antipolar Pbca phase of Hf0.5Zr0.5O2 with 3.12% of anion sites occupied by C and 3.12% of O sites left vacant for charge compensation, no applied stress, one SQS realization with cell contents Hf16Zr16C2O60 by r2SCAN+rVV10 (remark: not checked against measurements) -> short lattice constant of the pseudocubic cell 5.044 Å, intermediate pseudocubic lattice constant 5.090 Å, longest pseudocubic lattice parameter 5.218 Å
La:HfO2 in the antipolar Pbca phase with 6.25% cation-site substitution and compensating vacancies on 1.56% of the O sublattice, dopants filling adjacent polar-phase (010) cation planes in turn, supercell of Hf30La2O63, σ_ij = 0 for all components by r2SCAN+rVV10 (remark: not checked against measurements) -> short lattice constant of the pseudocubic cell 5.023 Å, intermediate pseudocubic lattice constant 5.091 Å, longest pseudocubic lattice parameter 5.253 Å
antipolar orthorhombic Pbca ZrO2 with a strontium cation fraction of 6.25% and a compensating oxygen-vacancy concentration of 3.12% of O sites, coherent with the (111) plane of the polar phase at +2% biaxial strain, in its own most stable orientation, one SQS supercell (Zr30Sr2O62) by PBEsol (remark: not checked against measurements) -> short lattice constant of the pseudocubic cell 5.093 Å, intermediate pseudocubic lattice constant 5.164 Å, longest pseudocubic lattice parameter 5.305 Å
monoclinic HfO2 (P21/c) alloyed with Sr and W at 3.12% and 3.12% of the metal sites, respectively, no applied stress, one SQS realization with cell contents Hf30SrWO64 by r2SCAN+rVV10 (remark: not checked against measurements) -> short lattice constant of the pseudocubic cell 5.103 Å, intermediate pseudocubic lattice constant 5.197 Å, longest pseudocubic lattice parameter 5.255 Å
P21/c polymorph of HfO2 with an overall cation-site La occupancy of 12.5%, a compensating O-site vacancy fraction of 3.12% and the dopants ordered to fill contiguous cation planes one at a time, perpendicular to the polar polymorph's c axis, supercell of Hf28La4O62, σ_ij = 0 for all components by HSE06 (remark: not checked against measurements) -> short lattice constant of the pseudocubic cell 5.178 Å, intermediate pseudocubic lattice constant 5.233 Å, longest pseudocubic lattice parameter 5.366 Å
(Mg, Nb):Hf0.5Zr0.5O2, antipolar orthorhombic Pbca, Mg/(all cations) = 6.25%, Nb/(all cations) = 12.5%, no applied stress, one SQS realization with cell contents Hf13Zr13Nb4Mg2O64 by r2SCAN+rVV10 (remark: not checked against measurements) -> short lattice constant of the pseudocubic cell 4.985 Å, intermediate pseudocubic lattice constant 5.046 Å, longest pseudocubic lattice parameter 5.216 Å
(Y, P):Hf0.5Zr0.5O2, antipolar orthorhombic Pbca, Y/(all cations) = 3.12%, P/(all cations) = 3.12%, no applied stress, one SQS realization with cell contents Hf15Zr15YPO64 by r2SCAN (remark: not checked against measurements) -> short lattice constant of the pseudocubic cell 5.034 Å, intermediate pseudocubic lattice constant 5.106 Å, longest pseudocubic lattice parameter 5.272 Å
antipolar orthorhombic Pbca HfO2 with an indium cation fraction of 6.25% and a compensating oxygen-vacancy concentration of 1.56% of O sites, coherent with the (001) plane of the polar phase at +2% biaxial strain, in its own most stable orientation, one SQS supercell (Hf30In2O63) by PBEsol (remark: not checked against measurements) -> short lattice constant of the pseudocubic cell 4.929 Å, intermediate pseudocubic lattice constant 5.129 Å, longest pseudocubic lattice parameter 5.335 Å